DFT results

TASK run on a Si vacancy near the interface of SiO2 on Si0.5Ge0.5(001) strained to Si, 2.2 Å into the Si0.5Ge0.5 from interface 1, at a site bonded to 2 Ge + 2 Si (remark: one site in one model; not converged with the cell's size; the same calculation in HSE06 missed its lab check) finished: 0/-1 CTL relative to the Si0.5Ge0.5 VBM = 0.16 eV
HSE06 hybrid DFT run on P on Ge's site with added H near the interface of pseudomorphic Si0.5Ge0.5 on Si(001), 3.5 Å into the Si0.5Ge0.5 from interface 1 (remark: one site in one model; one charge is only metastable; the passivant doesn't stay bonded at the defect; this method missed its lab check) finished: +2/+1 CTL relative to the Si0.5Ge0.5 VBM = -0.04 eV, +2/0 CTL relative to the Si0.5Ge0.5 VBM = -0.18 eV, +1/0 CTL relative to the Si0.5Ge0.5 VBM = -0.32 eV
HISS run on interstitial O atom close to the interface of HfO2/SiO2 with Si0.5Ge0.5(001) pseudomorphically strained to Si, 0.8 Å into amorphous SiO2 from interface 1, the upper Si0.5Ge0.5(001) face against SiO2, bonded to 2 Si at charge 0 and to 2 Si at charge -2 (remark: one site in one model; one charge is only metastable; includes a wider rearrangement of the stack; its rebonding leaves an atom further out short of a bond; not converged with the cell's size; its depth differs with its charge; the same calculation in HSE06 missed its lab check) finished: -1/-2 CTL relative to the Si0.5Ge0.5 VBM = 1.12 eV